First-principles data

Compound	Symmetry	Case	Method	Remark	Result
In1 N3 Sc2	P2_1/m	(100) surface, 11.1 Å thick	DFT-PBEsol	-	⟨d_NN⟩ 2.151 Å; geometric slab thickness excluding atomic radii 9.771 Å; shortest interatomic distance 1.995 Å
As4 Ga3 In1	Cm	(010) surface, 6.2 Å thick	DFT-PBE	-	⟨d_NN⟩ 2.496 Å; geometric slab thickness excluding atomic radii 4.753 Å; shortest interatomic distance 2.443 Å
Al2 In1 N4 Sc1	P3m1	(11-20) surface, 5.0 Å thick	DFT-PBEsol	-	⟨d_NN⟩ 1.915 Å; geometric slab thickness excluding atomic radii 3.593 Å; shortest interatomic distance 1.796 Å
3R-calcium disilicide	R-3m	(10-11) surface, 9.7 Å thick	DFT-PBEsol	-	⟨d_NN⟩ 2.576 Å; geometric slab thickness excluding atomic radii 7.345 Å; shortest interatomic distance 2.357 Å
Fe2 La1 P2	I4/mmm	(101) surface, 3.6 Å thick	DFT-PBEsol	doubtful	⟨d_NN⟩ 2.320 Å; geometric slab thickness excluding atomic radii 2.489 Å; shortest interatomic distance 2.158 Å
As1 Ga1 In1 Sb1	R3m	(11-20) surface, 6.6 Å thick	DFT-PBE	-	⟨d_NN⟩ 2.579 Å; geometric slab thickness excluding atomic radii 4.926 Å; shortest interatomic distance 2.452 Å
Sc2GaN3	Cmc21	(100) surface, 16.1 Å film	DFT (r2SCAN)	-	⟨d_NN⟩ 2.003 Å; geometric slab thickness excluding atomic radii 14.15 Å; shortest interatomic distance 1.932 Å
Cr1 S2 Si1 Te1	-	isolated sheet	DFT-PBE	not the ground state	⟨d_NN⟩ 2.295 Å; vertical height h between the lowest and highest atoms 3.824 Å; unit-cell edge length a 6.168 Å; unit-cell parameter b 10.82 Å; average distance from Te to its 3 nearest neighbors 2.693 Å; average distance from S to its 3 nearest neighbors 2.371 Å
C49 titanium disilicide	Cmcm	(100) surface, 7.0 Å thick	DFT-PBEsol	-	⟨d_NN⟩ 2.465 Å; geometric slab thickness excluding atomic radii 5.379 Å; shortest interatomic distance 2.417 Å
B2 Co1 Fe1	Pmn2_1	(100) surface, 9.0 Å thick	DFT-PBEsol	-	⟨d_NN⟩ 1.925 Å; geometric slab thickness excluding atomic radii 7.418 Å; shortest interatomic distance 1.792 Å
Br2 N2 Nb1 Sc1	Pmm2	isolated sheet, 1-layer-thick film	PBE+D3(BJ)	-	⟨d_NN⟩ 2.260 Å; vertical height h between the lowest and highest atoms 5.775 Å; unit-cell edge length a 3.500 Å; unit-cell parameter b 4.003 Å
Nb1 Si4 Ti1	P2_1/m	(010) surface, 5.4 Å thick	DFT-PBEsol	-	⟨d_NN⟩ 2.479 Å; geometric slab thickness excluding atomic radii 3.813 Å; shortest interatomic distance 2.370 Å